Relaxed structures from a DFT study of (benzene)(1,3-cyclohexadiene)ruthenium adsorbed on bare Cu(111)

They can include metastable forms and reference structures, such as a clean host or a free molecule. Learned potentials proposed many of the starting structures, and made any amorphous part.

A slab (C12Cu64H14Ru), relaxed in r2SCAN+rVV10 with the first 32 atoms held:
91
Lattice="10.07 0 0 -5.035 8.7209 0 0 0 27" pbc="T T F"
Cu 0 1.454 5
Cu 2.518 1.454 5
Cu 5.035 1.454 5
Cu 7.553 1.454 5
Cu -1.259 3.634 5
Cu 1.259 3.634 5
Cu 3.776 3.634 5
Cu 6.294 3.634 5
Cu -2.518 5.814 5
Cu 0 5.814 5
Cu 2.518 5.814 5
Cu 5.035 5.814 5
Cu -3.776 7.994 5
Cu -1.259 7.994 5
Cu 1.259 7.994 5
Cu 3.776 7.994 5
Cu 1.259 0.727 7.056
Cu 3.776 0.727 7.056
Cu 6.294 0.727 7.056
Cu 8.811 0.727 7.056
Cu 0 2.907 7.056
Cu 2.518 2.907 7.056
Cu 5.035 2.907 7.056
Cu 7.553 2.907 7.056
Cu -1.259 5.087 7.056
Cu 1.259 5.087 7.056
Cu 3.776 5.087 7.056
Cu 6.294 5.087 7.056
Cu -2.518 7.267 7.056
Cu 0 7.267 7.056
Cu 2.518 7.267 7.056
Cu 5.035 7.267 7.056
Cu 2.509 0.019 9.094
Cu 4.996 0.021 9.104
Cu 7.536 0.036 9.149
Cu 10.012 0.019 9.075
Cu 1.225 2.208 9.082
Cu 3.758 2.201 9.099
Cu 6.267 2.176 9.136
Cu 8.753 2.197 9.096
Cu -0.031 4.4 9.099
Cu 2.486 4.396 9.101
Cu 4.99 4.371 9.077
Cu 7.511 4.377 9.073
Cu -1.286 6.569 9.111
Cu 1.224 6.563 9.098
Cu 3.725 6.586 9.125
Cu 6.254 6.554 9.066
Cu -3.817 8.014 11.015
Cu -0.035 1.5 11.052
Cu 2.467 1.499 11.103
Cu -1.314 3.695 11.065
Cu 1.211 3.67 11.121
Cu 3.72 3.661 11.131
Cu 6.219 3.67 11.101
Cu -2.586 5.828 11.069
Cu 4.979 5.815 11.089
Cu 1.217 8.033 11.099
Cu 4.963 1.458 11.191
Cu 2.442 5.844 11.164
Cu -0.042 5.857 11.204
Cu -1.32 8.012 11.227
Cu 3.758 7.995 11.249
Cu 7.476 1.515 11.28
H -3.193 5.824 13.14
H 0.289 0.24 13.217
H -1.005 2.357 13.248
C 9.275 0.188 13.252
C 8.527 1.415 13.297
Ru 0.147 7.614 13.332
H -2.748 8.258 13.32
H -1.251 4.588 13.351
C 3.622 7.713 13.639
C 7.198 1.41 13.711
H 4.226 6.815 13.724
C -2.054 7.558 13.783
H 6.692 2.359 13.856
C -2.588 6.155 14.002
C 2.334 7.725 14.239
C 6.627 0.229 14.313
C -1.444 5.179 14.26
C -0.195 5.933 14.633
H 0.673 5.311 14.845
C -1.255 8.088 14.842
H -3.282 6.176 14.854
H 2.164 6.931 14.955
H -1.697 4.462 15.053
H 3.705 0.382 15.215
H 6.046 0.461 15.199
C -0.311 7.156 15.362
H 0.391 7.446 16.136
